According to r2SCAN meta-GGA, a Co atom occupying a Hf lattice site (CoHf) in monoclinic HfO₂ (P2₁/c, No. 14) (overall spin moment 3 μB when the defect charge is +2, 2 μB when it is +1, metastable arrangement when it is +1) (remark: the same atoms are lower as another defect; the spin is unsure; one charge would lose its carrier to a band; the host also self-traps holes; such barriers missed their lab check, and real ones can be far lower) has a classical capture barrier from the configuration-coordinate curves (hole capture at charge +1) of 0.14 eV.